Calculated properties

Compound, Symmetry, Method, Remark, Onset of direct absorption at 1 per μm [eV], Theoretical onset above band gap [eV], Onset of direct absorption at 10 per μm [eV], Direct absorption at 589 nm [per μm], Efficiency of an ideal solar cell 0.5 μm thick by direct absorption [%]
α-copper pyrovanadate, -, r2SCAN shifted to the HSE06 gap, -, 3.50, 0.06, 3.54, 0.00, 1.2
Mg14ZnCoO16, Pmmm, r2SCAN+U shifted to the HSE06 gap, -, 5.76, 1.19, 6.45, 0.00, 0.0
tetragonal C20H36BrCuN4, "I-4m2, tetragonal", r2SCAN+rVV10 shifted to the HSE06 gap, -, 4.82, 0.12, 5.84, 0.00, 0.0
monoclinic Pr4B4O11F2, "C2/c, monoclinic", r2SCAN shifted to the HSE06 gap, 4f levels left out, 6.88, 0.11, 7.41, 0.00, 0.0
tetragonal CsBa2Cr2H11, "I4/mmm, tetragonal", r2SCAN shifted to the HSE06 gap, -, 4.77, 0.20, 4.85, 0.00, 0.0
monoclinic Na3DyI6, "C2, monoclinic", r2SCAN+rVV10 shifted to the HSE06 gap, 4f levels left out, 4.52, 0.22, 4.66, 0.00, 0.0
Na2PbP2O7, P-1, r2SCAN shifted to the HSE06 gap, -, 5.79, 0.18, 6.06, 0.00, 0.0
monoclinic Rb5InBr6, "C2/m, monoclinic", r2SCAN+rVV10 shifted to the HSE06 gap, -, 4.41, 0.02, 4.58, 0.00, 0.0
monoclinic CaBiS2Cl, "C2/m, monoclinic", r2SCAN+rVV10 shifted to the HSE06 gap, -, 3.25, 0.44, 3.55, 0.00, 2.4
triclinic Tl2PbFeBr6, "P-1, triclinic", r2SCAN+U+rVV10 shifted to the HSE06 gap, -, 3.54, 0.10, 3.78, 0.00, 1.1
orthorhombic NaSr3Cl7, "Cmcm, orthorhombic", r2SCAN+rVV10 shifted to the HSE06 gap, -, 6.31, 0.28, 7.48, 0.00, 0.0
(NH4)2Cu2P6O18·8H2O, P-1, r2SCAN+rVV10 shifted to the HSE06 gap, -, 4.53, 0.03, 6.67, 0.00, 0.0
monoclinic KFe4(PO4)3, "P2_1/c, monoclinic", r2SCAN+U shifted to the HSE06 gap, -, 3.78, 0.39, 6.11, 0.00, 0.3
C10H4O9Sr2, C2/c, r2SCAN+rVV10 shifted to the HSE06 gap, -, 4.20, 0.00, 4.46, 0.00, 0.0
monoclinic CsCN5, "P2_1/c, monoclinic", r2SCAN shifted to the HSE06 gap, -, 3.61, 0.05, 3.90, 0.00, 0.5
triclinic C16H18ClN3O, "P-1, triclinic", r2SCAN+rVV10 shifted to the HSE06 gap, -, 3.25, 0.00, 3.43, 0.00, 2.5